DFT results

r2SCAN predicts that SiGe in #91 has a volume of 21.3 Å³ per atom.

HSE06 predicts that Sr₃Sb₂O₈ in #166 has a volume of 16.0 Å³ per atom.